Relaxed structures from a DFT study of S on C's site at the 30° Shockley partial in C (Fd-3m)

They can include metastable forms and reference structures, such as a clean host or a free molecule. Learned potentials proposed many of the starting structures, and made any amorphous part.

The defect in the dipole's cell (C575S, charge -1, net moment 1 μB), relaxed in r2SCAN:
576
Lattice="13.4648 -12.3769 0.6472 12.7765 12.3769 -0.4994 0 0 10.0687" pbc="T T T"
C 7.857 4.354 -0.156
C 7.857 5.916 -0.17
C 10.809 3.852 -0.054
C 16.614 4.384 -0.078
C 12.254 5.91 -0.054
C 16.606 5.913 -0.09
C 9.328 6.43 -0.107
C 13.708 6.423 -0.051
C 18.053 6.428 -0.136
C 9.341 7.983 -0.089
C 9.399 1.782 -0.021
C 13.766 1.802 0.018
C 10.843 2.31 -0.014
C 15.199 2.323 -0.005
C 15.173 3.862 -0.043
C 12.263 4.369 -0.043
C 13.718 7.962 -0.037
C 10.817 8.488 -0.043
C 15.169 8.471 -0.047
C 10.858 10.031 0.004
C 15.194 10.01 -0.011
C 12.332 10.546 0.028
C 8.114 -0.294 0.135
C 12.39 -0.262 0.092
C 16.684 -0.252 0.124
C 9.505 0.236 0.08
C 13.818 0.257 0.077
C 8.141 -1.856 0.206
C 16.822 -1.796 0.197
C 18.031 0.282 0.188
C 18.378 -4.371 0.325
C 6.735 -3.944 0.307
C 6.734 -2.457 0.301
C 5.279 -4.432 0.369
C 19.859 -3.858 0.41
C 19.855 -2.306 0.401
C 3.852 -1.861 0.465
C 21.371 -1.779 0.603
C 3.886 -0.282 0.557
C 2.507 0.25 0.619
C 2.63 1.815 0.739
C 25.881 -0.263 0.755
C 24.462 0.266 0.787
C 4.13 2.316 0.804
C 21.485 -0.226 0.854
C 4.161 3.863 0.866
C 21.661 2.378 0.974
C 21.678 3.903 0.994
C 5.643 4.357 0.982
C 20.22 1.882 1.098
C 8.605 3.842 1.143
C 18.783 4.402 1.098
C 18.78 5.924 1.097
C 7.123 6.438 1.057
C 6.025 -0.438 1.2
C 7.181 1.744 1.157
C 8.636 2.294 1.19
C 17.355 2.35 1.215
C 12.997 3.855 1.226
C 17.34 3.881 1.172
C 10.068 4.365 1.181
C 14.443 4.373 1.215
C 10.061 5.913 1.17
C 14.434 5.909 1.203
C 11.525 6.425 1.199
C 15.882 6.423 1.182
C 11.538 7.969 1.216
C 15.888 7.955 1.191
C 13.001 8.48 1.232
C 11.65 0.251 1.341
C 15.951 0.262 1.346
C 11.587 1.795 1.272
C 15.926 1.812 1.262
C 13.028 2.315 1.264
C 13.037 10.023 1.272
C 14.494 10.537 1.275
C 11.751 -10.543 1.372
C 13.208 -10.028 1.379
C 13.24 -8.485 1.425
C 14.702 -7.975 1.445
C 13.23 -3.862 1.447
C 13.193 -2.321 1.418
C 10.285 -1.817 1.421
C 14.63 -1.803 1.416
C 10.223 -0.273 1.365
C 14.543 -0.256 1.362
C 18.844 -0.219 1.384
C 7.345 0.201 1.353
C 10.348 -7.964 1.46
C 10.351 -6.431 1.474
C 14.711 -6.432 1.468
C 11.799 -5.915 1.458
C 16.175 -5.921 1.503
C 11.785 -4.378 1.453
C 16.163 -4.375 1.497
C 8.884 -3.885 1.494
C 17.626 -3.856 1.543
C 8.859 -2.347 1.464
C 17.589 -2.312 1.504
C 6.008 -1.911 1.548
C 19.047 -1.771 1.546
C 20.191 0.414 1.465
C 19.118 -6.455 1.628
C 7.454 -5.941 1.551
C 7.449 -4.42 1.551
C 20.598 -4.379 1.703
C 4.556 -3.918 1.652
C 4.573 -2.394 1.668
C 22.08 -3.873 1.804
C 4.739 0.212 1.792
C 22.113 -2.325 1.858
C 23.615 -1.821 1.916
C 1.787 -0.271 1.858
C 0.37 0.258 1.891
C 23.739 -0.256 2.026
C 22.355 0.274 2.086
C 4.865 1.765 2.059
C 22.388 1.85 2.178
C 6.385 2.246 2.306
C 19.498 2.443 2.349
C 6.384 3.822 2.291
C 19.499 3.931 2.341
C 20.956 4.42 2.278
C 7.857 5.915 2.348
C 7.858 4.353 2.363
C 16.615 4.386 2.44
C 16.607 5.916 2.428
C 9.328 6.43 2.411
C 18.054 6.43 2.381
C 9.341 7.983 2.428
C 9.39 1.781 2.5
C 13.765 1.802 2.537
C 18.085 1.849 2.468
C 10.84 2.308 2.506
C 15.201 2.323 2.514
C 10.807 3.851 2.463
C 15.174 3.863 2.475
C 12.262 4.368 2.474
C 12.253 5.91 2.463
C 13.709 6.424 2.466
C 13.72 7.964 2.479
C 10.817 8.487 2.475
C 15.174 8.474 2.469
C 10.857 10.031 2.522
C 15.207 10.015 2.503
C 12.329 10.546 2.546
C 13.916 -10.55 2.623
C 12.391 -0.261 2.614
C 16.71 -0.247 2.62
C 9.464 0.238 2.611
C 13.815 0.256 2.599
C 18.108 0.281 2.583
C 11.049 -10.017 2.657
C 15.388 -10.036 2.652
C 11.07 -8.478 2.698
C 15.425 -8.493 2.705
C 12.521 -7.967 2.693
C 12.527 -6.428 2.712
C 9.626 -5.921 2.746
C 13.981 -5.915 2.721
C 9.615 -4.389 2.74
C 13.968 -4.374 2.716
C 11.054 -3.867 2.711
C 15.421 -3.859 2.733
C 11.021 -2.327 2.682
C 15.382 -2.317 2.699
C 8.117 -1.837 2.728
C 12.454 -1.806 2.663
C 16.827 -1.793 2.713
C 8.022 -0.302 2.663
C 16.899 -7.989 2.758
C 8.182 -6.441 2.786
C 16.911 -6.437 2.78
C 18.38 -4.365 2.839
C 6.715 -3.901 2.829
C 6.7 -2.355 2.822
C 18.382 -5.927 2.85
C 5.276 -4.421 2.886
C 19.858 -3.838 2.91
C 19.855 -2.269 2.891
C 3.887 -1.859 2.978
C 21.399 -1.78 3.108
C 3.992 -0.302 3.061
C 2.556 0.246 3.118
C 20.269 0.428 3.182
C 2.643 1.811 3.25
C 25.876 -0.263 3.279
C 21.589 -0.223 3.306
C 24.458 0.266 3.31
C 4.136 2.309 3.316
C 4.165 3.861 3.38
C 20.256 1.903 3.524
C 21.68 2.395 3.472
C 21.687 3.914 3.506
C 5.645 4.357 3.498
C 18.784 4.415 3.625
C 18.78 5.932 3.621
C 7.121 6.445 3.571
C 7.159 1.737 3.684
C 8.628 2.288 3.71
C 17.367 2.345 3.726
C 8.601 3.839 3.66
C 12.997 3.856 3.743
C 17.345 3.883 3.689
C 10.066 4.363 3.699
C 14.443 4.373 3.732
C 10.06 5.911 3.687
C 14.433 5.91 3.72
C 11.525 6.424 3.716
C 15.88 6.425 3.699
C 11.54 7.968 3.732
C 15.885 7.954 3.709
C 13.003 8.479 3.747
C 18.967 -0.205 3.792
C 11.588 1.796 3.787
C 15.939 1.813 3.778
C 13.028 2.315 3.78
C 13.042 10.022 3.785
C 14.499 10.537 3.787
C 11.752 -10.542 3.891
C 13.209 -10.027 3.897
C 13.24 -8.484 3.942
C 13.195 -2.319 3.935
C 10.286 -1.817 3.933
C 14.636 -1.8 3.933
C 10.228 -0.271 3.873
C 14.563 -0.256 3.874
C 7.269 0.2 3.937
C 11.651 0.251 3.851
C 15.991 0.265 3.854
C 10.353 -7.958 3.976
C 14.703 -7.973 3.963
C 10.354 -6.427 3.991
C 14.713 -6.428 3.985
C 11.801 -5.913 3.976
C 16.178 -5.917 4.02
C 11.787 -4.376 3.97
C 16.169 -4.368 4.014
C 8.886 -3.884 4.005
C 13.232 -3.859 3.964
C 8.861 -2.347 3.976
C 17.606 -2.295 4.013
C 19.08 -1.742 4.041
C 19.118 -6.452 4.144
C 7.455 -5.937 4.061
C 7.45 -4.418 4.058
C 17.635 -3.845 4.058
C 20.595 -4.364 4.216
C 4.552 -3.92 4.175
C 4.562 -2.4 4.205
C 5.983 -1.906 4.159
C 22.078 -3.867 4.321
C 22.111 -2.317 4.376
C 23.61 -1.817 4.435
C 1.802 -0.272 4.362
C 4.66 0.219 4.376
C 0.387 0.258 4.394
C 5.97 -0.434 4.524
C 23.712 -0.251 4.552
C 22.279 0.294 4.601
C 4.844 1.775 4.588
C 22.368 1.855 4.692
C 6.378 2.259 4.826
C 19.537 2.365 4.849
C 6.381 3.827 4.808
C 19.52 3.902 4.85
C 20.963 4.418 4.794
C 7.857 4.355 4.879
C 7.857 5.917 4.863
C 16.606 5.919 4.942
C 9.328 6.43 4.926
C 18.052 6.434 4.898
C 9.343 7.982 4.943
C 9.398 1.782 5.014
C 18.116 1.842 4.969
C 10.843 2.31 5.022
C 15.204 2.324 5.027
C 10.809 3.852 4.981
C 15.175 3.864 4.99
C 12.263 4.369 4.992
C 16.614 4.392 4.952
C 12.254 5.91 4.981
C 13.708 6.423 4.984
C 13.718 7.962 4.997
C 10.82 8.486 4.989
C 15.169 8.472 4.987
C 10.865 10.029 5.034
C 15.194 10.011 5.023
C 13.925 -10.549 5.135
C 12.391 -0.261 5.127
C 16.764 -0.239 5.112
C 9.504 0.236 5.115
C 13.822 0.257 5.111
C 18.214 0.303 5.051
C 13.768 1.802 5.051
C 12.338 10.545 5.058
C 11.045 -10.019 5.174
C 15.393 -10.036 5.165
C 11.07 -8.477 5.215
C 15.428 -8.492 5.22
C 12.522 -7.966 5.21
C 12.529 -6.426 5.229
C 13.984 -5.913 5.237
C 13.972 -4.371 5.233
C 11.054 -3.864 5.229
C 15.427 -3.854 5.249
C 11.02 -2.325 5.199
C 15.392 -2.31 5.213
C 8.14 -1.855 5.241
C 12.455 -1.805 5.18
C 16.845 -1.783 5.223
C 8.114 -0.294 5.17
C 16.901 -7.989 5.273
C 8.182 -6.435 5.302
C 16.913 -6.435 5.296
C 9.627 -5.918 5.263
C 9.614 -4.386 5.257
C 6.735 -3.942 5.342
C 6.734 -2.456 5.335
C 18.384 -5.923 5.367
C 5.279 -4.428 5.403
C 18.383 -4.358 5.355
C 19.858 -3.826 5.427
C 19.858 -2.245 5.414
C 3.852 -1.86 5.499
C 21.39 -1.769 5.629
C 3.887 -0.282 5.592
C 2.508 0.251 5.653
C 25.898 -0.263 5.781
C 24.49 0.266 5.809
C 2.632 1.816 5.773
C 4.131 2.317 5.838
C 21.552 -0.215 5.851
C 4.162 3.864 5.9
C 21.683 2.395 5.998
C 21.69 3.916 6.025
C 5.644 4.359 6.016
C 20.242 1.924 6.096
C 18.785 4.419 6.131
C 18.781 5.934 6.132
C 7.123 6.444 6.085
C 6.025 -0.438 6.236
C 7.181 1.745 6.191
C 8.636 2.295 6.224
C 17.368 2.367 6.226
C 8.605 3.842 6.176
C 17.344 3.891 6.193
C 10.068 4.366 6.216
C 14.444 4.373 6.249
C 10.061 5.913 6.204
C 14.434 5.91 6.238
C 11.525 6.426 6.234
C 15.882 6.425 6.216
C 15.887 7.956 6.225
C 11.588 1.795 6.305
C 15.943 1.818 6.286
C 13.03 2.314 6.297
C 12.998 3.855 6.261
C 11.539 7.97 6.25
C 13.002 8.481 6.266
C 13.039 10.024 6.307
C 14.495 10.538 6.31
C 11.766 -10.54 6.401
C 13.216 -10.026 6.41
C 13.2 -2.316 6.45
C 14.643 -1.796 6.445
C 10.223 -0.273 6.399
C 14.57 -0.252 6.377
C 18.901 -0.176 6.353
C 7.345 0.201 6.388
C 11.652 0.251 6.374
C 16.002 0.271 6.354
C 20.266 0.453 6.426
C 13.245 -8.482 6.458
C 10.356 -7.955 6.493
C 14.705 -7.972 6.479
C 10.356 -6.425 6.508
C 14.715 -6.427 6.501
C 11.803 -5.911 6.492
C 16.179 -5.916 6.537
C 11.789 -4.374 6.487
C 16.171 -4.366 6.53
C 8.886 -3.883 6.528
C 13.235 -3.857 6.481
C 8.86 -2.346 6.499
C 17.606 -2.288 6.532
C 10.286 -1.816 6.455
C 7.456 -5.935 6.586
C 7.45 -4.417 6.586
C 17.635 -3.842 6.574
C 6.008 -1.91 6.583
C 19.063 -1.733 6.572
C 19.119 -6.451 6.661
C 20.599 -4.366 6.728
C 4.556 -3.917 6.688
C 4.572 -2.394 6.704
C 22.085 -3.87 6.833
C 4.738 0.212 6.827
C 22.124 -2.325 6.885
C 23.63 -1.822 6.943
C 1.789 -0.271 6.893
C 0.374 0.259 6.926
C 23.786 -0.257 7.04
C 22.43 0.274 7.078
C 4.865 1.765 7.093
C 22.421 1.86 7.196
C 6.385 2.247 7.34
C 6.384 3.823 7.324
C 20.962 4.427 7.311
C 19.512 2.457 7.354
C 19.505 3.94 7.368
C 7.858 4.354 7.395
C 7.857 5.917 7.381
C 9.327 6.431 7.445
C 18.055 6.431 7.417
C 18.097 0.378 7.506
C 9.39 1.781 7.534
C 18.086 1.876 7.473
C 10.841 2.308 7.539
C 15.206 2.323 7.544
C 10.808 3.851 7.498
C 15.177 3.862 7.507
C 12.262 4.368 7.509
C 16.617 4.385 7.471
C 12.254 5.91 7.498
C 16.608 5.915 7.461
C 13.709 6.424 7.501
C 9.341 7.985 7.462
C 13.72 7.964 7.514
C 10.817 8.489 7.51
C 15.174 8.474 7.504
C 15.206 10.015 7.539
C 12.4 -0.261 7.642
C 16.745 -0.22 7.642
C 9.465 0.239 7.644
C 13.83 0.258 7.624
C 13.772 1.802 7.567
C 10.858 10.033 7.557
C 12.33 10.546 7.583
C 13.918 -10.549 7.658
C 11.066 -10.01 7.684
C 15.389 -10.035 7.686
C 11.079 -8.471 7.73
C 15.426 -8.491 7.739
C 12.526 -7.963 7.727
C 12.531 -6.424 7.746
C 13.973 -4.369 7.749
C 11.056 -3.865 7.745
C 11.024 -2.326 7.715
C 15.395 -2.305 7.731
C 12.459 -1.805 7.695
C 16.85 -1.772 7.744
C 8.023 -0.302 7.697
C 16.9 -7.988 7.792
C 8.185 -6.437 7.819
C 16.912 -6.435 7.814
C 9.629 -5.917 7.78
C 13.985 -5.911 7.754
C 9.617 -4.387 7.774
C 15.428 -3.852 7.766
C 8.118 -1.837 7.762
C 18.384 -5.923 7.883
C 5.276 -4.421 7.922
C 18.383 -4.359 7.871
C 6.716 -3.901 7.864
C 19.866 -3.838 7.938
C 6.701 -2.356 7.857
C 19.878 -2.271 7.926
C 20.453 0.456 7.937
C 3.886 -1.859 8.014
C 21.426 -1.777 8.136
C 3.991 -0.302 8.097
C 2.554 0.246 8.154
C 25.878 -0.262 8.318
C 21.673 -0.22 8.276
C 24.463 0.268 8.346
C 2.642 1.811 8.285
C 4.135 2.309 8.351
C 4.164 3.86 8.414
C 20.296 1.9 8.485
C 21.699 2.404 8.494
C 21.694 3.917 8.537
C 5.645 4.357 8.532
C 7.122 6.443 8.604
C 7.159 1.737 8.718
C 8.629 2.288 8.744
C 8.601 3.839 8.695
C 17.343 3.877 8.724
C 10.067 4.363 8.733
C 18.784 4.404 8.659
C 10.06 5.912 8.721
C 18.78 5.926 8.657
C 15.881 6.423 8.734
C 15.886 7.953 8.744
C 11.589 1.795 8.82
C 15.935 1.813 8.812
C 13.03 2.314 8.813
C 17.36 2.341 8.76
C 12.998 3.855 8.777
C 14.444 4.372 8.766
C 14.434 5.909 8.755
C 11.525 6.425 8.751
C 11.538 7.969 8.767
C 13.002 8.48 8.783
C 13.039 10.023 8.822
C 14.497 10.537 8.823
C 11.753 -10.541 8.926
C 13.209 -10.026 8.933
C 10.23 -0.272 8.906
C 14.565 -0.253 8.902
C 11.656 0.251 8.882
C 15.99 0.269 8.889
C 13.241 -8.483 8.977
C 10.357 -7.954 9.009
C 14.703 -7.973 8.997
C 10.357 -6.425 9.025
C 14.713 -6.43 9.019
C 11.802 -5.912 9.01
C 11.788 -4.375 9.004
C 16.167 -4.371 9.048
C 8.886 -3.885 9.039
C 13.233 -3.859 8.998
C 8.861 -2.347 9.01
C 13.197 -2.318 8.967
C 10.287 -1.817 8.967
C 14.639 -1.799 8.964
C 7.27 0.2 8.972
C 7.455 -5.94 9.096
C 16.176 -5.919 9.054
C 7.45 -4.42 9.093
C 17.63 -3.851 9.093
C 17.6 -2.298 9.054
C 19.115 -1.851 9.133
S 19.264 -0.134 9.075
C 19.118 -6.453 9.178
C 4.552 -3.921 9.21
C 4.562 -2.401 9.239
C 5.983 -1.907 9.193
C 20.598 -4.37 9.253
C 22.078 -3.867 9.357
C 22.112 -2.314 9.414
C 1.798 -0.272 9.4
C 4.659 0.219 9.41
C 0.38 0.258 9.434
C 23.605 -1.814 9.475
C 5.97 -0.435 9.558
C 23.697 -0.249 9.595
C 22.255 0.3 9.637
C 4.844 1.774 9.622
C 22.356 1.852 9.729
C 6.381 3.826 9.843
C 20.958 4.403 9.828
C 6.377 2.258 9.86
C 19.526 2.301 9.886
C 19.515 3.872 9.881
C 18.071 1.821 10.032
C 13.92 -10.55 10.173
C 11.038 -10.021 10.211
C 15.39 -10.037 10.201
C 12.52 -7.969 10.246
C 11.02 -2.326 10.233
C 15.381 -2.32 10.249
C 12.454 -1.806 10.213
C 11.066 -8.479 10.25
C 15.426 -8.494 10.255
C 16.899 -7.991 10.308
C 8.178 -6.444 10.337
C 12.527 -6.429 10.264
C 16.91 -6.44 10.331
C 9.625 -5.923 10.298
C 13.981 -5.916 10.272
C 9.613 -4.389 10.292
C 13.968 -4.375 10.267
C 11.053 -3.867 10.263
C 15.42 -3.861 10.284
C 18.38 -5.93 10.401
